We ran DFT-LDA on VMoSi2Ge2 (space group Cm, no. 8) (remark: doubtful: it includes the strain energy of another functional's geometry) and found that its energy of mixing from VMoSi4 and VMoGe4 in the C2/m structure is 25.14 meV/atom.